NaPbIF2 (I4mm)
functional: HSE06 with spin-orbit coupling
valley splitting Δv of the valence band edge at the HSE06 level: 46 meV
difference between the minimum direct gap and the fundamental gap (HSE06+SOC): 0.15 eV

thallium calcium bromide (R3c)
functional: HSE06 with spin-orbit coupling
valley splitting Δv of the valence band edge at the HSE06 level: 133 meV
difference between the minimum direct gap and the fundamental gap (HSE06+SOC): 0.10 eV